Experimentally, unstrained VSi2 (P6222) has a band gap of 0 eV (a metal, no gap). Calculations on C40 VSi2 in P6222 (+1.5% shear strain between [11-20] and [1-100]) with LDA yield a computed band gap of 0.0 eV.
With PBEsol, we obtain for CrRh<sub>4</sub> in I4/m (-1% [100] uniaxial strain) a lowest optical phonon at the zone centre (negative if imaginary) of 166.2 cm⁻¹.
Calculations on InAlSTe in Pm (biaxially strained by -0.5% in the (001) plane) with HSE06 yield a computed smallest direct gap of 1.964 eV.
Calculations on Ta<sub>3</sub>Rh<sub>5</sub> in Cmmm (biaxially strained by +0.8% in the (001) plane) with r2SCAN yield a lattice constant a of 7.623 Å, a lattice constant b of 8.185 Å, a lattice constant c of 3.918 Å, a density of 14.36 g/cm³, a mean distance to the nearest neighbour of 2.668 Å and a shortest distance from Rh to its first shell of neighbours of 2.638 Å.
With r2SCAN, we obtain for CaCdSe<sub>2</sub> in P4/mmm a density of states within about 0.2 eV of the Fermi level of 0.084 states/eV per atom.
Calculations on ScMoN<sub>3</sub> in Ama2 (biaxially strained by +4.5% in the (100) plane) with HSE06 yield a lattice constant a of 3.453 Å, a lattice constant b of 14.93 Å, a lattice constant c of 5.299 Å, a density of 4.448 g/cm³, a mean distance to the nearest neighbour of 1.896 Å and a shortest distance from N to its first shell of neighbours of 1.771 Å.
With r2SCAN, we obtain for TiVCo<sub>2</sub>P<sub>2</sub> in P-4m2 an energy of formation of -0.8 eV/atom.
With PET-OMat-S (machine-learned potential), we obtain for TiAgSn in F-43m (remark: not the ground state) a lowest optical phonon at the zone centre (negative if imaginary) of 157.7 cm⁻¹.